Calculated properties

## monoclinic Mg2 N4 Si1 Sn1 in C2, monoclinic, point defect Bi_Sn, substitution level 1/4
MACE-MPA-0+D3(BJ) (machine-learned potential) results
substitution energy: 2.15 eV

## chalcopyrite CuInS2 in I-42d, tetragonal, point defect Co_Cu, substitution level 1/8
DFT-PBEsol results
substitution energy: 0.90 eV

## monoclinic Ge1 O5 Sr1 Ti1 in P2_1/c, monoclinic, vanadium on the Ge site, substitution level 1/4
revPBE results
remark: doubtful: it includes the strain energy of another functional's geometry
substitution energy: -2.51 eV

## trigonal indium gallium aluminum nitride (In3Ga2AlN6) in P3m1, trigonal, point defect Ge_In (site 3 of 3), substitution level 1/9
DFT-PBEsol results
substitution energy: -0.62 eV

## CdZn5STe5 in P3m1, In substituting for Cd, 1 in 4
SevenNet-0+D3(BJ) (machine-learned potential) results
substitution energy: 0.00 eV

## SnHgSeTe in Pm, Ga substituting for Hg (next to 1 Se and 5 Te), under -1.6% of biaxial strain in the (100) plane ({100} on the underlying tetragonal axes), 1 in 8
DFT (LDA) results
remark: doubtful
substitution energy: -0.26 eV

## tetragonal As1 Li1 N4 Na1 P1 in I-4, tetragonal, point defect S_N, substitution level 1/16
PBEsol+D3(BJ) results
remark: doubtful: it includes the strain energy of another functional's geometry
substitution energy: 1.69 eV

## Ni3Si in Pm-3m, Co substituting for Ni, 1 in 24
MACE-MPA-0 (machine-learned potential) results
substitution energy: 0.29 eV

## Ru in Fm-3m, Al substituting for Ru, 1 in 27
PET-OMat-S (machine-learned potential) results
substitution energy: -0.90 eV

## Sn2Si4C5Ge in Cm, B substituting for Si (site 1 of 4), 1 in 12
PBEsol+D3(BJ) results
remark: doubtful: it includes the strain energy of another functional's geometry
substitution energy: 0.34 eV

## orthorhombic Bi1 Cl2 Cu1 S1 in Cmcm, orthorhombic, point defect As_S, substitution level 1/6
MACE-MPA-0+D3(BJ) (machine-learned potential) results
substitution energy: 1.34 eV

## triclinic As1 In4 P2 Sb1 in P1, triclinic, point defect Te_Sb, substitution level 1/4
RPBE results
remark: doubtful: it includes the strain energy of another functional's geometry
substitution energy: -0.17 eV